Formula & Symmetry & Case & Functional & Remark & Result \\
\hline
molybdenite (molybdenum disulphide) & P6$_{3}$/mmc, #194 & complex of substitutional Ti on the Mo site and substitutional C on the S site, 2H polytype, at the measured lattice, charge -1, Cs symmetry, local vibrational mode: the 3rd highest of 3 & r²SCAN & may lie within the host's longitudinal optical band & ν$_{harm}$ 499 cm⁻¹; harmonic frequency with ¹³C substituted for ¹²C at the defect C atom 489 cm⁻¹; harmonic wavenumber (⁴⁶Ti in place of ⁴⁸Ti at a Ti 2.04 Å from the defect's C) 501 cm-1 \\
TiSi(210) surface reaction SiCl$_{3}$I* → SiCl$_{2}$I* + Cl* (Si-terminated slab, cell edges b < c < a) & - & - & RPBE//rev-vdW-DF2 & not checked against measurements & reaction energy at infinite separation of the adsorbed species -1.25 eV \\
free pair of neutral manganese and rhodium atoms & - & lowest-energy electronic solution found & scalar-relativistic r2SCAN & - & energy of the second-lowest electron configuration found relative to the lowest at r = 1.3 Å 0.10 eV; energy of the second-lowest electron configuration found relative to the lowest at r = 1.4 Å 0.11 eV; energy of the second-lowest electron configuration found relative to the lowest at r = 1.5 Å 0.36 eV; energy of the second-lowest electron configuration found relative to the lowest at r = 1.6 Å 0.68 eV; energy of the second-lowest electron configuration found relative to the lowest at r = 1.8 Å 0.61 eV; energy of the second-lowest electron configuration found relative to the lowest at r = 2 Å 0.14 eV \\
polar Pca2₁ phase of ZrO$_{2}$ with 12.5 cat.% Ce & - & (111)-oriented film at +2% biaxial strain, single Zr$_{28}$Ce$_{4}$O$_{64}$ special quasirandom structure & HSE06 on r2SCAN+rVV10 geometries & not checked against measurements & computed band gap (counting any defect levels) 3.75 eV \\
(10$\bar{1}$0) surface of fluorinated wurtzite-type ZnO, 11.9 F atoms/nm² & - & reaction Zn* + 2 F* + iPrOH(g) → Zn vacancy + ZnF(OiPr)(g) + HF(g) at a top Zn atom (originally bonded to 4 F and 1 O), surface area of 1.34 nm² per cell & RPBE//r2SCAN+rVV10 & r2SCAN+rVV10 missed its lab check on which materials etch; the surface is metastable, as it has a lower form & overall reaction energy per atom removed 1.77 eV \\
amorphous InGaZnO4 with 6.9 OH per nm² & - & surface O atom (bonded to Ga, and to In of the adsorbate; accepting an H bond from O; 0.5 Å below the adsorbate-free surface's top heavy atom) beside the adsorbed product of the step O-In(NMe2)2* + H2O → O-In(NMe2)(OH)* + HNMe2 (earlier: In(NMe2)3 monomer binds at O-H and loses NMe2 as HNMe2), coverage 0.86 per nm² & HSE06 ΔSCF on r2SCAN+rVV10 geometries & its lab check passed, but had no case like this; one small patch, and a learned potential made the glass; the surface is metastable, as it has a lower form; the product may have lower forms & O 1s binding energy (referenced to the vacuum level of the adsorbate-free surface, calibrated to one measured line) 534.59 eV; O 1s core-level shift with respect to the substrate line 0.05 eV \\
the aqueous cleavage of the Si-N bond of Si(OH)3-NHSiF3 (a cluster model of silicon nitride) by OH⁻ & - & 3 further explicit waters, etchant at 1 mol/L, associative path & r2SCAN-D4/SMD//B3LYP-D4 & this method missed its lab check & ΔG$_{RC}$ relative to isolated reactants (T = 25 °C) -28.7 kJ mol⁻¹; ΔG at 25 °C from the separated reactants to the first transition state (Si–O bond formation with hydrogen transfer) 32.5 kJ mol⁻¹; G(first intermediate, adduct) − G(separated reactants) at 25 °C 7.2 kJ mol⁻¹; Gibbs energy ΔG of transition state 2 (transfer of hydrogen) relative to the infinitely separated reactants at 25 °C 46.5 kJ mol⁻¹; ΔG(separated reactants → adduct Int2) at 25 °C 48.1 kJ mol⁻¹; free energy of the third transition state (Si-N bond breaking) with respect to the isolated reactants at 25 °C 52.8 kJ mol⁻¹ \\
interstitial N atom beneath the Rh(111) surface & - & weakest-bound N at 5.3 atoms/nm² (3/cell), most stable site at 2.15–4.3 Å depth, others still adsorbed & RPBE on rescaled rev-vdW-DF2 geometries & the same calculation in rev-vdW-DF2 missed its lab check on pure metals & energy with respect to surface-adsorbed N 1.91 eV \\
pseudomorphic Zr overlayer on clean TaC(100) & - & - & GGA-PBEsol & the same calculation in r2SCAN+rVV10 missed its lab check on wetting & per-atom energy of deposited monolayer 1 relative to the unstrained bulk metal (negative if the film wets the substrate) -0.38 eV; incremental formation energy per atom of layer 2 vs. unstrained bulk metal 0.01 eV; incremental formation energy per atom of layer 3 vs. unstrained bulk metal -0.02 eV; energy per unit area to cover the bare substrate with one monolayer taken from the bulk metal -0.62 J/m2; −E$_{ads}$ per atom for the first monolayer, relative to free atoms (positive = bound) 7.17 eV \\
a free-standing (110) film of 8 cation layers cut from monoclinic (P21/c) ZrO2 & - & with 5 H2O taken up on each face per 39 Å² cell & r2SCAN+rVV10 & not checked against measurements & average bond length of 3-fold coordinated surface O 2.09 angstrom; mean net Bader charge of surface O coordinated to 3 metal atoms -1.30 e; mean OH–cation bond distance for surface OH with 1 cation neighbour 2.13 angstrom; mean net Bader charge of OH attached to 1 cation at the surface -0.70 e; avg. M–OH bond length (surface OH, bound to 2 cations) 2.18 angstrom; avg. OH Bader charge (at the surface, bound to 2 cations) -0.70 e \\
Ru(0001) surface carrying 11.9 adsorbed bromine atoms per nm², with no termination before adsorption & - & reaction HBr(g) → Br(surface) + 1/2 H2(g), surface area of 0.76 nm² per cell & rev-vdW-DF2//r2SCAN+rVV10 & r2SCAN+rVV10 missed its lab check; a rebuilt layer, which a real surface needn't reach & cumulative average reaction energy up to this coverage, starting from zero -0.95 eV \\
second transition state in the aqueous oxidation of the Si-H bond of Si(GeH3)2(SiH3)-H (a cluster model of SiGe) by HO2⁻ & - & 3 further explicit waters, etchant at 1 mol/L, multistep oxidation; at this point: H-O forms, Si-H breaks and O-O breaks & B3LYP-D4/C-PCM & - & Si–H_LG distance (LG: leaving group) 1.582 angstrom; absolute value of the imaginary frequency 677 cm⁻¹ \\
uncovered (111) face of iridium & - & surface Ir atom (bonded to 9 Ir, and to N of the adsorbate; 0.1 Å above the adsorbate-free surface's top heavy atom; one of 3 alike) beside the adsorbed product of the step NMe2* → NMe* + CH3* (earlier: NMe2 is adsorbed alone), adsorbed at a surface density of 0.98 × 10¹⁴ per cm² & RPBE ΔSCF on r2SCAN+rVV10 geometries & its lab check passed, but had no case like this; the product may have lower forms & Ir 4f7/2 core-electron binding energy (CEBE) from E$_{F}$ on a scale anchored to one measured line 60.59 eV; Ir 4f7/2 core-level shift with respect to the substrate line -0.22 eV \\
amorphous SiO2 with 4.1 OH per nm² & - & reaction OH* + BuSH → SBu* + H2O (BuSH = butanethiol), 1.45 nm² cell & HSE06-D3(BJ)//r2SCAN+rVV10 & r2SCAN+rVV10 missed its lab check on barriers; one patch of a glass that a learned potential made; the slab has a lower form & energy barrier with respect to the adsorbed state 1.64 eV; ΔE‡ relative to the separated reactants 0.61 eV \\
bare α-Al2O3(0001) & - & surface Al atom (bonded to 3 O, and to O of the adsorbate; 0.4 Å above the adsorbate-free surface's top heavy atom) beside adsorbed atomic O, coverage 0.73 per nm² & r2SCAN+rVV10 & - & length of the shortest aluminum–oxygen bond 1.70 angstrom; longest Al–O bond 1.81 angstrom; Al–O bond length to the adsorbate 1.77 angstrom \\
*BBB → *B2 + *B on the Al/Ni-terminated NiAl(110) facet & - & - & optB88-vdW//rev-vdW-DF2 & the same calculation in rev-vdW-DF2 missed its lab check; the saddle has no imaginary mode on a rigid slab; the surface itself rearranges & activation energy (E$_{a}$) relative to the adsorbed reactant state 1.14 eV \\